Calculated properties

[r²SCAN] MoSi2 [I4/mmm, #139], C11b, uniaxial tension along [100] superimposed on a constant 4 GPa hydrostatic pressure, remaining stresses relaxed, stress and strain zeroed at the hydrostatic state: minimum phonon frequency over q-points commensurate with a small supercell at a tensile strain of 10% (excluding acoustic modes at Γ, imaginary given as negative) = 4.16 THz, minimum phonon frequency over q-points commensurate with a small supercell at a tensile strain of 12.5% (excluding acoustic modes at Γ, imaginary given as negative) = 2.86 THz
[r²SCAN] TaN [P-6m2, #187], WC-type phase, hydrostatically compressed to 4 GPa, then stretched along [0001], other stresses kept at their preload values, stress and strain measured from the preloaded state: minimum phonon frequency over q-points commensurate with a small supercell at a tensile strain of 10% (excluding acoustic modes at Γ, imaginary given as negative) = 2.69 THz, minimum phonon frequency over q-points commensurate with a small supercell at a tensile strain of 15% (excluding acoustic modes at Γ, imaginary given as negative) = 2.36 THz
[r²SCAN] Al2O3 [R-3c, #167], corundum lattice, balanced biaxial tensile strain parallel to (10-10), unconstrained out of plane: lowest vibrational frequency of a small supercell biaxially strained by 6% (rigid translations removed, imaginary shown as negative) = 4.16 THz, lowest vibrational frequency of a small supercell biaxially strained by 8% (rigid translations removed, imaginary shown as negative) = 1.85 THz
[r²SCAN] Ta [Im-3m, #229], strained along the (100) plane normal, no lateral cell relaxation (remark: past the first instability in r2SCAN): minimum phonon frequency over q-points commensurate with a small supercell at a tensile strain of 21% (excluding acoustic modes at Γ, imaginary given as negative) = 0.82 THz, minimum phonon frequency over q-points commensurate with a small supercell at a tensile strain of 24% (excluding acoustic modes at Γ, imaginary given as negative) = 0.16 THz, minimum phonon frequency over q-points commensurate with a small supercell at a tensile strain of 27% (excluding acoustic modes at Γ, imaginary given as negative) = -1.07 THz, minimum phonon frequency over q-points commensurate with a small supercell at a tensile strain of 42% (excluding acoustic modes at Γ, imaginary given as negative) = -1.44 THz
[r²SCAN] RuAl [Pm-3m, #221], sheared along [11-1] on (123), cell otherwise free to relax (remark: run without spin, though a magnetic state lies lower at the highest stress; past the first instability in r2SCAN): lowest phonon frequency at 21% shear strain (small-supercell wavevectors, translational modes excluded, negative if imaginary) = -2.56 THz, lowest phonon frequency at 24.5% shear strain (small-supercell wavevectors, translational modes excluded, negative if imaginary) = -3.98 THz
[r²SCAN] NiSi [Pnma, #62], MnP-type phase, cell edges b < a < c, stretched along [101] with zero transverse and shear stresses: minimum phonon frequency over q-points commensurate with a small supercell at a tensile strain of 3.8% (excluding acoustic modes at Γ, imaginary given as negative) = 3.78 THz
[r²SCAN] NiAl [Pm-3m, #221], constant hydrostatic P = 4 GPa, tension ∥ [100], other σij relaxed, σ and ε referenced to the state under P alone: minimum phonon frequency over q-points commensurate with a small supercell at a tensile strain of 35% (excluding acoustic modes at Γ, imaginary given as negative) = 2.55 THz, minimum phonon frequency over q-points commensurate with a small supercell at a tensile strain of 37.5% (excluding acoustic modes at Γ, imaginary given as negative) = 1.90 THz
[r²SCAN] AlN [P63mc], wurtzite structure, under a constant hydrostatic tension of 2 GPa, in tension along [0001], other stresses relaxed, stress and strain counted from the hydrostatic state: minimum phonon frequency over q-points commensurate with a small supercell at a tensile strain of 15% (excluding acoustic modes at Γ, imaginary given as negative) = 4.66 THz